Simulation summary

When Bi7Sb (R-3m, no. 166) (far configuration) is calculated with r2SCAN (remark: doubtful: the cell, or its vacuum, may be too small for this result), the pair interaction energy E_int (negative values indicate attraction) is -0.005 eV.